* PtTe5 (C2/m): r2SCAN+rVV10 theoretical Eg 0.00 eV
* Er2Rh3Si (R-3m): r2SCAN stiffness coefficient c11 275 GPa, stiffness coefficient c12 83.9 GPa, stiffness coefficient c13 108 GPa, stiffness coefficient c33 296 GPa, stiffness coefficient c44 34.7 GPa, stiffness coefficient c14 3.9 GPa
* Cs4S7V2 (C2/m): r2SCAN+rVV10 closest V–S contact distance 2.11 angstrom, closest Cs–S contact distance 3.32 angstrom
* Mn(VO)2(PO4)2·4H2O (I4/m): r2SCAN+U maximum spin moment within an atomic sphere 4.22 μ_B
* Al6Fe6Sc (Immm): r2SCAN E_f -0.34 eV atom⁻¹
* Ba2HfO6Sn (Fm-3m): r2SCAN G-modulus 103 GPa, elastic modulus 257 GPa, Poisson ratio 0.24, density 7.75 g/cm^3, bulk modulus (K) 166 GPa, universal anisotropy index A^U 0.01
* Li4MnO6Sb (C2): r2SCAN+U maximum spin moment within an atomic sphere 3.34 μ_B
* Pu3F8 (Pm-3m): r2SCAN+U mean Bader charge on plutonium atoms 2.15 e, mean Bader charge on fluorine atoms -0.81 e